| Crystal | Symmetry | Functional | Remark | Binding energy of the lowest direct exciton [eV] | Energy of the lowest bright exciton [eV] | Refractive index at 589 nm with excitons |
|---|---|---|---|---|---|---|
| Ca2LaNbO6 | R3, #146 | HSE06+BSE | doubtful | 1.127 | 4.579 | 2.144 |